{"formula": "Lu2WMo", "sg": "P4mm", "xc": "LAK", "density of electronic states g(E) within roughly 0.2 eV on either side of the Fermi level [states/eV per atom]": 0.630, "mean Fermi speed [10⁵ m/s]": 3.965}
{"formula": "CsZn4N2As", "sg": "P4/mmm", "xc": "PET-MAD-S 1.6 (machine-learned potential)", "enthalpy of formation [eV per atom]": -0.07}
{"formula": "ZrNbFe2P2", "sg": "Pmn21", "case": "+1.5% shear strain between [001] and [010]", "xc": "HSE06", "remark": "doubtful: the average over energy may be far from the value at the Fermi level itself, and can even change the other way", "density of electronic states g(E) within roughly 0.4 eV on either side of the Fermi level [states/eV per atom]": 0.381}
{"formula": "Ta2GaC MAX phase", "sg": "P63/mmc", "case": "at 8 GPa", "xc": "PBEsol", "volume per atom [Å3/atom]": 13.5}
{"formula": "K3NaAu2As2", "sg": "Pm", "xc": "PBEsol", "electron effective mass m* [m₀]": 0.25}
{"formula": "ilmenite CdSnO3", "sg": "R-3", "xc": "HSE06", "enthalpy of formation [eV per atom]": -1.49}
{"formula": "In4BAs4Sb", "sg": "R3m", "xc": "PET-MAD-S 1.6 (machine-learned potential)", "bulk modulus [GPa]": 56}
{"formula": "hexagonal PdTe", "case": "+0.75% shear strain between [1-100] and [0001]", "xc": "optB88-vdW", "density of electronic states g(E) within roughly 0.2 eV on either side of the Fermi level [states/eV per atom]": 0.523, "mean Fermi speed [10⁵ m/s]": 5.595, "total energy per atom referenced to zero strain [meV atom⁻¹]": 0.076, "shearing stress (τ) [GPa]": 0.153}
{"formula": "ScAu2Sn", "sg": "R-3m", "xc": "MACE-MPA-0 (machine-learned potential)", "bulk modulus [GPa]": 92}
{"formula": "Ag5CoAl4", "sg": "P4/mmm", "xc": "BEEF-vdW", "density of electronic states g(E) within roughly 0.2 eV on either side of the Fermi level [states/eV per atom]": 0.576, "spin polarisation near the Fermi level [%]": -41.07, "max. atomic spin moment m_s [μ_B]": 1.477}
{"formula": "Y3Cu4Al2", "sg": "C2/m", "xc": "PBEsol", "enthalpy of formation [eV per atom]": -0.36}
{"formula": "In3GaAs2Sb2", "sg": "Pmm2", "case": "+1% uniaxial strain along [010]", "xc": "r2SCAN", "volume per atom [Å3/atom]": 30.4}
{"formula": "W2C", "sg": "P-31m", "xc": "r2SCAN", "real part of the complex refractive index at 589 nm": 3.359, "real part of the complex refractive index at 193 nm": 2.212}
{"formula": "ZrNi4Zn2Ge", "sg": "P4/mmm", "xc": "PBEsol+DMFT", "largest long-lived d-shell local moment in the paramagnetic state [μ_B]": 0.049, "largest instantaneous d-shell magnetic moment [μ_B]": 0.975, "quasiparticle mass renormalization": 1.190}
{"formula": "Al6Si5", "sg": "R-3c", "case": "on the lattice of Al6Ge5", "xc": "r²SCAN+D3(BJ)", "computed energy gap [eV]": 0.75}
{"formula": "Cs2AgGeBr5Cl", "sg": "I4mm", "xc": "r2SCAN", "elastic stiffness coefficient c33 [GPa]": 45.57, "elastic stiffness coefficient c44 [GPa]": 13.44, "ν (Hill average)": 0.299, "longitudinal sound velocity v_l (polycrystalline) [km/s]": 3.176, "polycrystalline shear wave velocity [km/s]": 1.702, "elastic-constant Debye temperature T_D [K]": 179.0}